DFT results

- Sr2Pt4Zn3Ga (space group P-4m2), neutral Pt vacancy (site 1 of 3), 30-atom cell: DFT (r2SCAN) average outward movement of the atoms coordinating the defect site -0.121 Å, largest atomic shift in the host crystal 0.152 Å
- Hf<sub>3</sub>Zr<sub>4</sub>CN<sub>6</sub> (space group P1, #1), oxygen substituting for nitrogen (O<sub>N</sub>) (site 1 of 6), on 1 of 12 sublattice sites: DFT (r2SCAN) near-Fermi-level density of states (DOS, window half-width ≈ 0.4 eV) 0.288 states/eV per atom